First-principles data

| Formula | System | Theory | Remark | Isotropic ⁹⁵Mo hyperfine coupling a [MHz] | Anisotropic ⁹⁵Mo hyperfine constant b (A∥ = a + 2b) [MHz] |
|---|---|---|---|---|---|
| α-Al2O3 | Mo incorporated on the Al sublattice (Mo_Al), charge 0, spin 3/2, about C3 symmetry, nucleus: Mo with 6 O at 2.03 to 2.08 Å, part of the defect and with the most spin | r2SCAN on HSE06 geometries | transition-metal guests' couplings missed their lab check; the orbital term is left out, and may be large | 90.0 | -0.45 |